Simulation summary

Formula  Space group  Method  Result
β-AlAgO2  -  DFT-r2SCAN  mean Bader charge (Ag) 0.61 e; mean Bader charge (Al) 2.57 e; mean Bader charge (O) -1.59 e
C16H38I2N4O2  P-1, #2  r²SCAN+rVV10  mean Bader charge (C) 0.19 e; mean Bader charge (H) 0.15 e; mean Bader charge (O) -1.22 e; mean Bader charge (N) -1.20 e; mean Bader charge (I) -0.72 e
SnAlZn11  C2/m, #12  DFT-r2SCAN  mean Bader charge (Zn) -0.11 e; mean Bader charge (Al) 0.91 e; mean Bader charge (Sn) 0.31 e
Zn4NiSc5  P4/mmm, #123  DFT-r2SCAN  mean Bader charge (Sc) 1.46 e; mean Bader charge (Ni) -1.67 e; mean Bader charge (Zn) -1.40 e
Fe2Rh3Pd  P4/mmm  DFT-r2SCAN  mean Bader charge (Fe) 0.72 e; mean Bader charge (Rh) -0.43 e; mean Bader charge (Pd) -0.15 e
Pd3Ca2Ge2  Pmma, #51  DFT-r2SCAN  mean Bader charge (Ca) 1.42 e; mean Bader charge (Pd) -0.67 e; mean Bader charge (Ge) -0.41 e
K2CaCr2O8·2H2O  P-1, #2  DFT-r2SCAN  mean Bader charge (K) 0.89 e; mean Bader charge (Ca) 1.66 e; mean Bader charge (Cr) 2.19 e; mean Bader charge (O) -1.04 e; mean Bader charge (H) 0.64 e
AmFeSr2O6  Fm-3m, #225  r²SCAN+U  mean Bader charge (Sr) 1.65 e; mean Bader charge (Fe) 1.96 e; mean Bader charge (Am) 2.34 e; mean Bader charge (O) -1.26 e
MgCd(NO2)4·2H2O  C2/c, #15  DFT-r2SCAN  mean Bader charge (Mg) 1.78 e; mean Bader charge (Cd) 1.33 e; mean Bader charge (N) 0.55 e; mean Bader charge (H) 0.64 e; mean Bader charge (O) -0.79 e
Co12La2Si7  P-6, #174  DFT-r2SCAN  mean Bader charge (La) 1.45 e; mean Bader charge (Co) -0.33 e; mean Bader charge (Si) 0.16 e
Ca4In3  R-3  DFT-r2SCAN  mean Bader charge (Ca) 1.27 e; mean Bader charge (In) -1.69 e
Al3ZnAg3  R3m, #160  DFT-r2SCAN  mean Bader charge (Ag) -1.05 e; mean Bader charge (Zn) -0.49 e; mean Bader charge (Al) 1.22 e
TlRhNpSe3  Cmcm  r²SCAN+rVV10  mean Bader charge (Tl) 0.54 e; mean Bader charge (Rh) -0.04 e; mean Bader charge (Np) 1.76 e; mean Bader charge (Se) -0.75 e
Al4RhCeSi2  P4/mmm, #123  DFT-r2SCAN  mean Bader charge (Ce) 1.41 e; mean Bader charge (Rh) -4.40 e; mean Bader charge (Al) 1.73 e; mean Bader charge (Si) -1.96 e
Al2InCa8  Immm, #71  DFT-r2SCAN  mean Bader charge (Ca) 1.17 e; mean Bader charge (In) -3.11 e; mean Bader charge (Al) -3.14 e
Bi4Au2Sr  Cmmm, #65  r²SCAN+rVV10  mean Bader charge (Sr) 1.48 e; mean Bader charge (Au) -0.87 e; mean Bader charge (Bi) 0.07 e
Co3YbP2  Pmmn, #59  DFT-r2SCAN  mean Bader charge (Yb) 1.45 e; mean Bader charge (Co) 0.03 e; mean Bader charge (P) -0.77 e
C10H8Cl2O4  P-1, #2  r²SCAN+rVV10  mean Bader charge (C) 0.45 e; mean Bader charge (H) 0.09 e; mean Bader charge (O) -1.19 e; mean Bader charge (Cl) -0.20 e
NbCuBi2O6  P21/c, #14  DFT-r2SCAN  mean Bader charge (Bi) 1.94 e; mean Bader charge (Cu) 0.73 e; mean Bader charge (Nb) 2.84 e; mean Bader charge (O) -1.24 e
CuGdSrTe3  Cmcm, #63  r²SCAN+rVV10  mean Bader charge (Sr) 1.50 e; mean Bader charge (Gd) 1.73 e; mean Bader charge (Cu) 0.14 e; mean Bader charge (Te) -1.12 e
ZnPtIrV  P4mm, #99  DFT-r2SCAN  mean Bader charge (V) 1.30 e; mean Bader charge (Ir) -0.97 e; mean Bader charge (Pt) -0.88 e; mean Bader charge (Zn) 0.54 e
La2MgZnTe5  Cmc21  r²SCAN+rVV10  mean Bader charge (La) 1.73 e; mean Bader charge (Mg) 1.64 e; mean Bader charge (Zn) 0.55 e; mean Bader charge (Te) -1.13 e
In2Ag4Mg3  P-3m1, #164  DFT-r2SCAN  mean Bader charge (Mg) 1.55 e; mean Bader charge (Ag) -1.00 e; mean Bader charge (In) -0.33 e
Pd2La2SiP  P-6m2, #187  DFT-r2SCAN  mean Bader charge (La) 1.65 e; mean Bader charge (Pd) -0.84 e; mean Bader charge (Si) -0.56 e; mean Bader charge (P) -1.04 e